Formula & Space group & System & Method & Remark & Result \\
\hline
monoclinic HfO₂ & P2₁/c & N-on-O substitution next to interstitial F (N(O)–Fᵢ) & DFT-r2SCAN & N_O–F_i can rearrange into a lower defect & metastable (−1/−2) charge transition level above the VBM 1.41 eV \\
bixbyite Sc₂O₃ & - & vacant Sc site (Va(Sc)) & PBE0 & - & metastable (0/−1) charge transition level above the VBM 2.39 eV; metastable (−1/−2) charge transition level above the VBM 2.22 eV; metastable (−2/−3) charge transition level above the VBM 1.85 eV \\
rutile GeO2 & P42/mnm & As on Ge's site next to N on O's site & DFT-HSE06 & As_Ge–N_O(+4) has rearranged away from the named sites; As_Ge–N_O(+4) may not be converged & metastable (+5/+4) charge transition level above the VBM 0.01 eV; metastable (+5/+4) charge transition level below the CBM 3.73 eV; metastable (+4/+3) charge transition level above the VBM 0.70 eV; metastable (+4/+3) charge transition level below the CBM 3.04 eV \\
hexagonal GaN & - & Cd-on-Ga substitution next to a Li-on-Ga substitution (Cd(Ga)–Li(Ga)) & DFT-HSE06 & - & metastable (−1/−2) charge transition level above the VBM 1.01 eV; metastable (−1/−2) charge transition level below the CBM 2.19 eV \\
InGaZnO₄ & P2/m & Sn-on-Ga substitution next to a vacant In site (Sn(Ga)–Va(In)), an ordered alloy & DFT-r2SCAN & the host may rearrange around Sn_Ga–v_In(+1); Sn_Ga–v_In(0) can rearrange into a lower defect; Sn_Ga–v_In can rearrange into a lower defect & metastable (+1/0) charge transition level above the VBM -0.21 eV \\
HfZrO4 & Pc & Al on Hf's site next to Mg on Hf's site, an ordered alloy & DFT-HSE06 & - & metastable (−2/−3) charge transition level above the VBM 1.56 eV; metastable (−2/−3) charge transition level below the CBM 4.03 eV \\
β-Ga2O3 & C2/m & Si on Ga's site next to a vacancy of O & DFT-HSE06 & - & metastable (+2/+1) charge transition level above the VBM 2.15 eV; metastable (+2/+1) charge transition level below the CBM 2.03 eV \\
α-Al₂O₃ & R3̄c & C-on-Al substitution next to a C-on-Al substitution (C(Al)–C(Al)) & DFT-HSE06 & C_Al–C_Al(-6) may not be converged & metastable (−5/−6) charge transition level above the VBM 6.11 eV; metastable (−5/−6) charge transition level below the CBM 1.99 eV \\
rutile (TiO₂) & - & oxygen–titanium divacancy (Va(O)–Va(Ti)) & DFT-HSE06 & sensitive to the host's soft mode & metastable (−1/−2) charge transition level above the VBM 0.41 eV; metastable (−1/−2) charge transition level below the CBM 2.97 eV \\
alpha-quartz SiO₂ & P3₂21 & S-on-O substitution next to a vacant O site (S(O)–Va(O)) & DFT-r2SCAN & S_O–v_O(+2) has rearranged away from the named sites; S_O–v_O(+2) may not be converged & metastable (+2/+1) charge transition level above the VBM 2.62 eV \\
h-BN & P63/mmc & interstitial H next to interstitial H & DFT-r2SCAN & - & metastable (+1/0) charge transition level above the VBM -0.41 eV; metastable (−1/−2) charge transition level above the VBM 3.51 eV \\
m-ZrO₂ & - & Ga-on-Zr substitution next to a Si-on-Zr substitution (Ga(Zr)–Si(Zr)) & DFT-r2SCAN & some electrons of Ga_Zr–Si_Zr(-3) may be the host's own; the host may rearrange around Ga_Zr–Si_Zr(-3) & metastable (−2/−3) charge transition level above the VBM 4.35 eV \\
ZrSiO4 & I41/amd & F on O's site next to La on Zr's site & DFT-r2SCAN & F_O–La_Zr(-2) has rearranged away from the named sites; the host may rearrange around F_O–La_Zr(-2) & metastable (−1/−2) charge transition level above the VBM 4.49 eV \\
wurtzite AlN & - & Sc-on-Al substitution next to interstitial H (Sc(Al)–Hᵢ) & DFT-HSE06 & - & metastable (+1/0) charge transition level above the VBM 4.34 eV; metastable (+1/0) charge transition level below the CBM 1.26 eV; metastable (0/−1) charge transition level above the VBM 2.07 eV; metastable (0/−1) charge transition level below the CBM 3.52 eV \\
C & Fd-3m & Mg on C's site next to Mg on C's site & DFT-r2SCAN & Mg_C–Mg_C(+2) is lower with its parts further apart; Mg_C–Mg_C(+2) may not be converged; a lower state of Mg_C–Mg_C(+2) may be missing & metastable (+2/+1) charge transition level above the VBM 1.70 eV \\
β-Si₃N₄ & P6₃/m & Al-on-Si substitution next to interstitial H (Al(Si)–Hᵢ) & DFT-r2SCAN & - & metastable (0/−1) charge transition level above the VBM 4.03 eV; metastable (−1/−2) charge transition level above the VBM 2.68 eV \\
zinc-blende GaAs & - & Sn-on-Ga substitution next to a Te-on-As substitution (Sn(Ga)–Te(As)) & DFT-r2SCAN & - & metastable (+2/+1) charge transition level above the VBM 1.04 eV; metastable (+1/0) charge transition level above the VBM 0.81 eV \\
zinc-blende InP & - & O-on-P substitution next to a vacant P site (O(P)–Va(P)) & DFT-r2SCAN & the host may rearrange around O_P–v_P(+2) & metastable (+2/+1) charge transition level above the VBM 0.44 eV \\
zinc-blende Si₀.₅Ge₀.₅ & - & C-on-Si substitution next to interstitial F (C(Si)–Fᵢ), an ordered alloy & DFT-r2SCAN & C_Si–F_i(+1) can rearrange into a lower defect; the host may rearrange around C_Si–F_i(0) & metastable (+1/0) charge transition level above the VBM 0.49 eV \\
4H-SiC & - & F-on-C substitution next to a Mg-on-Si substitution (F(C)–Mg(Si)) & DFT-HSE06 & - & metastable (+1/0) charge transition level above the VBM 1.99 eV; metastable (+1/0) charge transition level below the CBM 1.15 eV; metastable (0/−1) charge transition level above the VBM 1.81 eV; metastable (0/−1) charge transition level below the CBM 1.33 eV \\
zinc-blende CdTe & F4̄3m & P-on-Te substitution next to a vacant Cd site (P(Te)–Va(Cd)) & DFT-HSE06 & the host may rearrange around P_Te–v_Cd(0); the host may rearrange around P_Te–v_Cd(-1); P_Te–v_Cd can rearrange into a lower defect & metastable (0/−1) charge transition level above the VBM 0.49 eV; metastable (0/−1) charge transition level below the CBM 1.02 eV \\
tetragonal rutile SnO₂ & - & Zn-on-Sn substitution next to a Zn-on-Sn substitution (Zn(Sn)–Zn(Sn)) & DFT-HSE06 & the host may rearrange around Zn_Sn–Zn_Sn(+2) & metastable (+2/+1) charge transition level above the VBM 0.28 eV; metastable (+2/+1) charge transition level below the CBM 2.57 eV \\